With DFT-PBE, we obtain for rhombohedral intermetallic Ca₂RuAl₃ (R-3m) (non-spin-polarized) a volume of 20 Å³/atom.
With r2SCAN+rVV10, we obtain for monoclinic GaOSe (P2₁) a net magnetic moment of 0.0 μB/atom.
With DFT-PBE, we obtain for LiBe3F7 (R3) a density of 2.45 g/cm³, an energy above competing phases of 114 meV/atom and a cohesive energy of 5.00 eV/atom.
With DFT-r2SCAN, we obtain for hexagonal Mo₃Ni₃SiP₂ (P-62m) a shear modulus of 107.8 GPa and a Young's modulus of 283 GPa.